Computed values

compound	space group	case	measured	functional	remark	result
Al1 Fe1 La2 O6	R-3	Ni substituting for Fe, substitution level 1/4	-	PW91	-	net spin moment of the cell 16 μB; largest spin moment on one atom 3.637 μB
N2 O1 Si2	Cmc21	neutral vacant O site, vs. pure elements, 30 atoms/cell	-	r²SCAN+D4	doubtful: it includes the strain energy of another functional's geometry	formation energy 6.28 eV
Ge1 Pd1 Ti1	P31m	neutral vacant Ti site, vs. pure elements, 27 atoms/cell	-	PET-OMat-S (machine-learned potential)	-	formation energy 2.03 eV
Br2 Cs1 K1	-	(11-20) slab, around 7 Å in thickness	-	PBE0@PBE	-	electron affinity 1.02 eV
xenotime-type ScPO4	-	(110) face, 4.7 Å thick layer	-	PBEsol	-	mean distance to the nearest neighbour 1.643 Å; distance between the film's outermost nuclei 4.171 Å; shortest distance between two atoms 1.538 Å
wurtzite CdSe	P63mc	(10-10) face, 3.8 Å thick layer	CdSe (wurtzite, P63mc): ionisation energy 6.62 eV (photothreshold)	HSE06	-	ionization potential 6.15 eV
Al1 B1 N2	Pmc21	(010) face, 10.0 Å thick layer	-	HSE06@PBE	-	ionization potential 6.13 eV
As1 Ga1 In1 Sb1	P3m1	Sn substituting for Sb, with 11.1% tin and +0.5% equibiaxial strain parallel to (0001) in the ordered crystal's frame	-	PBE+D3(BJ)	-	density of states within about 0.4 eV of the Fermi level 0.163 states/eV per atom
Ge2 Ti1 V1	Immm	(100) face, 5.3 Å thick layer	-	PET-MAD-S 1.6 (machine-learned potential)	-	surface energy 1.66 J/m²
InAl2As3	P3m1	Zn substituting for Al (site 2 of 2), 1 in 8	-	PBEsol	-	substitution energy 1.00 eV
Nb1 P2	C2/m	(100) face, 15.4 Å thick layer	-	PBEsol	-	calculated band gap 0.00 eV
CuPt-type InAlP2	-	(11-20) face, 6.1 Å thick layer	-	LDA	-	electron affinity 4.95 eV
C1 Ge1 Si2	P3m1	-	-	PBE	doubtful: it includes the strain energy of another functional's geometry	formation energy 0.38 eV per atom
rutile TiO2	P42/mnm	(001) surface, 5.9 Å film	TiO2 (rutile, P42/mnm): mean surface energy 2.2 J/m² (calorimetry)	vdW-DF	doubtful: it includes the strain energy of another functional's geometry	surface energy 1.02 J/m²
NH4CdCl3-type RbPbI3	-	-	-	PET-OMat-S (machine-learned potential)	-	formation energy -1.14 eV per atom
Sb3 Sc1 Se2 Te4	Pm	-	-	rev-vdW-DF2	-	volume 31.3 Å³ per atom